triclinic Pt9Ag2Au4 in No. 2 by r2SCAN (remark: doubtful: it includes the strain energy of another functional's geometry) -> mixing energy relative to Pt3Au2 and Pt3Ag2 in the R-3m structure -11.25 meV per atom